Formula & Space group & Case & Theory & Remark & Result \\
\hline
a-In–Ga–Zn–O with cation ratio In:Ga:Zn = 3:2:1 & - & Ga atom (neighbours O at 1.86, 1.87 and 1.88 Å; H at 1.57 Å; nearest metal Zn at 3.15 Å; 1.57 Å from the defect) at an O vacancy with one H 3.5 Å away (charge -1; as H on metal; the missing O was bonded to 1 Ga and 3 Zn; the metals nearest to the vacant site are Zn at 1.5 Å, Ga at 1.7 Å, Zn at 2.0 Å, In at 3.3 Å and Ga at 3.5 Å) & LAK ΔSCF on r2SCAN geometries & not checked against measurements; a learned potential made the glass; metals trap two of the electrons, and in HSE06 such forms are almost never as stable as charge +1; without the cell's charged background, about 0.2 eV higher per unit of positive charge & Ga 2p chemical shift in binding energy, referenced to the average of all Ga sites in the defect-free film -0.25 eV \\
zinc-blende GaP & F-43m & Rh on Ga's site, charge +2, atom: Ga with 4 P at 2.35 to 2.42 Å, 3.8 Å from the defect & r2SCAN ΔSCF & such values missed their lab check, which had only other elements; one k-point can split like atoms by about 0.3 eV & Ga 2p core-level shift (CLS) referenced to the ideal bulk crystal 0.46 eV; initial-state term of ΔE$_{B}$(Ga 2p) (defective minus perfect crystal) 0.53 eV; ΔE$_{B}$(Ga 2p) due to final-state effects (vs. the pristine host) -0.07 eV \\
a-In–Ga–Zn–O with cation ratio In:Ga:Zn = 1:3:6 & - & Ga atom (neighbours O at 1.82, 1.88, 1.89 and 1.89 Å; nearest metal Ga at 3.02 Å; 2.87 Å from the defect) at interstitial H (charge +1; as a hydroxyl; nearest metals Ga at 2.4 Å, Ga at 2.5 Å, Zn at 2.6 Å, Zn at 2.7 Å and Ga at 2.9 Å) & r2SCAN ΔSCF & not checked against measurements; a learned potential made the glass; without the cell's charged background, about 0.2 eV higher per unit of positive charge & Ga 2p chemical shift in binding energy, referenced to the average of all Ga sites in the defect-free film 0.22 eV \\
non-crystalline In-Ga oxide of metal composition In:Ga = 1:5 & - & Ga atom (neighbours O at 1.94, 1.94, 1.97, 2.00 and 2.26 Å; H at 1.65 Å; nearest metal Ga at 2.89 Å; 1.65 Å from the defect) at interstitial H (charge -1; as H on metal; nearest metals Ga at 1.6 Å, Ga at 1.7 Å, Ga at 2.7 Å, Ga at 3.1 Å and Ga at 3.1 Å) & LAK ΔSCF on r2SCAN geometries & not checked against measurements; a learned potential made the glass; usually not the lowest form at this charge; without the cell's charged background, about 0.2 eV higher per unit of positive charge & Ga 2p chemical shift in binding energy, referenced to the average of all Ga sites in the defect-free film -0.38 eV \\
amorphous HfO$_{2}$ film on amorphous In$_{3}$GaZn$_{2}$O$_{8}$ & - & Ga atom (bonded to 4 O at 1.85 to 1.89 Å and 1 F at 2.17 Å; bonded to the added F; 3.6 Å into the amorphous In3GaZn2O8 from the interface) at an O vacancy with added F (charge +1; 2.8 Å into the amorphous In3GaZn2O8 from the interface) in a stack & r2SCAN ΔSCF on HSE06 geometries & atoms' shifts narrowly missed their lab check; one small model of the interface & Ga 2p chemical shift from the average binding energy in the bulk-like region of the amorphous In$_{3}$GaZn$_{2}$O$_{8}$ in the absence of the defect 0.75 eV \\
AsGa & - & complex formed by a S dopant on an As site and a C dopant on an As site, charge 0, atom: Ga with 1 C at 2.02 Å, 2 As at 2.49 Å and 1 S at 2.69 Å, 2.0 Å from the defect & r2SCAN ΔSCF & such values missed their lab check, which had only other elements; one k-point can split like atoms by about 0.3 eV & Ga 2p core-level shift (CLS) referenced to the ideal bulk crystal 0.30 eV; initial-state term of ΔE$_{B}$(Ga 2p) (defective minus perfect crystal) 0.17 eV; ΔE$_{B}$(Ga 2p) due to final-state effects (vs. the pristine host) 0.13 eV \\
a-InGaZnO$_{4}$ at a low density of 5.24 g/cm³ & - & metal with a share of the trapped electrons at an O vacancy holding one H (charge -1; with two electrons trapped on metals) & LAK ΔSCF on r2SCAN geometries & not checked against measurements; a learned potential made the glass; without the cell's charged background, about 0.2 eV higher per unit of positive charge; some sites may ionize in a larger cell; most sites are probably less stable than at charge +1 & Ga 2p BE shift vs. the defect-free film's Ga mean (average of 11 Ga sites) -0.57 eV; Ga 2p XPS binding-energy shift from the element's average in the defect-free film (lowest of 11 sites occupied by Ga) -0.94 eV; Ga 2p core-level shift (CLS) from the mean Ga 2p BE of the defect-free film, maximum across the 11 sites that are Ga -0.04 eV; Zn 2p BE shift vs. the defect-free film's Zn mean (average of 11 Zn sites) -0.02 eV; Zn 2p XPS binding-energy shift from the element's average in the defect-free film (lowest of 11 sites occupied by Zn) -0.60 eV; Zn 2p core-level shift (CLS) from the mean Zn 2p BE of the defect-free film, maximum across the 11 sites that are Zn 0.62 eV \\
amorphous In-Ga-Zn oxide (In:Ga:Zn = 4:1:1) & - & Ga atom (neighbours O at 1.82, 1.86 and 1.86 Å; H at 1.65 Å; nearest metal In at 3.14 Å; 1.65 Å from the defect) at an O vacancy holding one H (charge +1; as H on metal; the missing O was bonded to 2 In, 1 Ga and 1 Zn; nearest metals Ga at 1.9 Å, In at 2.3 Å, Zn at 2.5 Å, In at 2.7 Å and In at 3.9 Å) & LAK ΔSCF on r2SCAN geometries & not checked against measurements; a learned potential made the glass; without the cell's charged background, about 0.2 eV higher per unit of positive charge & Ga 2p chemical shift in binding energy, referenced to the average of all Ga sites in the defect-free film 0.26 eV \\